| compound | space group | functional | E(VB) − E(VB−1) [eV] |
|---|---|---|---|
| lead thorium chloride (Pb₂ThCl₈) | Cm, monoclinic | r2SCAN+rVV10 | 0.29 |
| rubidium praseodymium dysprosium telluride (Rb₂PrDyTe₄) | P2/m, monoclinic | r2SCAN+rVV10 | 0.00 |
| BaCoIO₆ | P312, trigonal | r²SCAN | 0.03 |
| C₄H₁₆B₅NO₁₁ | P1, triclinic | r2SCAN+rVV10 | 0.16 |
| Rb₂PbGeO₄ | Pmmn, orthorhombic | r²SCAN | 0.00 |
| FrLiF2 | C2/c | r²SCAN | 0.00 |
| Ba₃Bi₂(PO₄)₄ | C2/c, monoclinic | r²SCAN | 0.00 |
| rubidium silver rhodium bromide (Rb₂AgRhBr₆) | P-3m1, trigonal | r2SCAN+rVV10 | 0.00 |
| C₇H₂NBr₂Cl | P2₁/m, monoclinic | r2SCAN+rVV10 | 0.00 |
| C₄H₁₂BrP | P6₃mc, hexagonal | r2SCAN+rVV10 | 0.00 |
| PtSe₂O₅ | C2/c, monoclinic | r2SCAN+rVV10 | 0.53 |
| barium lanthanum copper selenide (BaLaCuSe₃) | Pnma, orthorhombic | r2SCAN+rVV10 | 0.04 |
| Cs2HgIBr3 | P21/m | r2SCAN+rVV10 | 0.00 |
| lanthanum iridium oxide (LaIrO₃) | Pnma, orthorhombic | r²SCAN | 0.29 |
| C₃₂H₂₀N₄ | P-1, triclinic | r2SCAN+rVV10 | 0.64 |
| cesium hafnium sulfide (Cs₂HfS₃) | Cmcm, orthorhombic | r2SCAN+rVV10 | 0.05 |